{"formula": "bare Cu(110) slab", "case": "surface Cu atom (bonded to H and 7 Cu; level with the adsorbate-free surface's top heavy atom; one of 2 alike) beside the adsorbed product of the step H2 → H* + H* (H2 dissociates at a bond to H), at a coverage of 0.93/nm²", "xc": "PBEsol ΔSCF on r2SCAN+rVV10 geometries", "remark": "the product may have lower forms", "Cu 2p3/2 core-level binding energy (CLBE, Fermi-level reference, aligned to one measured peak) [eV]": 932.61, "Cu 2p3/2 core-level shift with respect to the substrate line [eV]": -0.20}
{"formula": "Cu₂O(111) (clean surface)", "case": "surface Cu atom (bonded to O, and to N of the adsorbate; 0.5 Å below the adsorbate-free surface's top heavy atom) beside intact adsorbed pyridine, at a coverage of 0.81/nm²", "xc": "PBEsol ΔSCF on r2SCAN+rVV10 geometries", "remark": "its lab check passed, but had no case like this; another termination may be more stable; the surface is metastable, as it has a lower form; includes a rearrangement of the slab; its calibration, in a metal, may not carry over; less sure for a transition metal in a compound", "Cu 2p3/2 binding energy (referenced to the vacuum level of the adsorbate-free surface, calibrated to one measured line) [eV]": 937.92}